Calculations on NSF in P1 with r2SCAN+rVV10 yield a calculated direct gap E_g^dir of 2.41 eV.
Calculations on MoMn3B4 in Imm2 with r2SCAN yield a ρ_calc of 7.02 g/cc, an E_hull (compound itself excluded from the hull) of 26 meV per atom, an E_coh per atom of 5.47 eV/atom and a Fermi-level density of states of 0.34 per eV per atom.
With r2SCAN, we obtain for L12 ScIn3 a ρ_calc of 7.14 g/cc, an E_coh per atom of 3.20 eV/atom and a Fermi-level density of states of 0.52 per eV per atom.
Calculations on CdMn3S4 in Pmn21 with r2SCAN yield an E(trial's own order) − E(lowest order found, collinear or not) of 13.9 meV per magnetic atom, an energy lowering due to spin noncollinearity with the structure frozen of 11.5 meV per magnetic atom, an angle between the closest noncollinear magnetic moments of 122 degrees, a noncollinear stabilization energy relative to the most stable collinear configuration of 10.5 meV per magnetic atom, an energy lowering from the most stable planar or collinear to a non-coplanar spin structure of 0.0 meV per magnetic atom and an energy of the FM state above the lowest magnetic order (collinear or noncollinear) of 135 meV per magnetic atom.
Measurements on LuFeO3 (Pnma) find a density of 8.46 g/cm³ (single crystal, X-ray density, X-ray diffraction). Calculations on LuFeO3 in Fddd with r2SCAN+U yield a ρ_calc of 7.24 g/cc and an E_hull (compound itself excluded from the hull) of 135 meV per atom.
Calculations on TlAuS2 in Pnnm with r2SCAN yield a formation enthalpy of -0.23 eV/atom.
Calculations on ZrTiO4 in I-4m2 with PBE yield a net spin moment of 0.00 μ_B/atom.
With r2SCAN, we obtain for VPtSi in Pnma a maximum magnetic moment on an individual atom of 1.94 μ_B, a μ_0M_s of 0.00 T and a ferromagnetic stabilization energy relative to the lowest competing magnetic order of -196.5 meV per magnetic atom.
Calculations on HfPdGa in Pnma with r2SCAN yield a net spin moment of 0.00 μ_B/atom.
Calculations on (C4H8O2)(Br2)2 in C2/m with r2SCAN+D4 yield a calculated direct gap E_g^dir of 2.71 eV.
With r2SCAN, we obtain for LiLa2FeO6 in R-3 a maximum magnetic moment on an individual atom of 2.37 μ_B, a μ_0M_s of 0.00 T and a ferromagnetic stabilization energy relative to the lowest competing magnetic order of -12 meV per magnetic atom.
Calculations on RbAgHfTe3 in P21/m with PBE yield a ρ_calc of 6.21 g/cc, an E_hull (compound itself excluded from the hull) of -34 meV per atom and an E_coh per atom of 3.60 eV/atom.